cotunnite-type CaH2 (Pnma), (010) surface, 5.4 Å film; PBEsol; ionization potential (IP) 4.52 eV
Cu2SnS3 (Cc), (010) surface, 11.6 Å film; PW91; computed E_g^dir 0.266 eV